According to PBEsol ΔSCF on r2SCAN+rVV10 geometries, a surface Si atom (bonded to H and 2 Si, and to O of the adsorbate; 1.4 Å above the adsorbate-free surface's top heavy atom) beside reacted RuO4 (split into HO3Ru (with H from the slab, on Si) and O (on Si)) on fully H-covered Si(110) (one terminal H per top Si) (adsorbed at a surface density of 0.80 × 10¹⁴ per cm²) (remark: its lab check passed, but had no case like this; other products may be lower) has a Si 2p3/2 BE (vs. E_vac of the adsorbate-free surface, one-point calibration to experiment) of 104.19 eV and a binding energy offset of the silicon 2p3/2 photoemission peak from the substrate's own peak of 0.16 eV.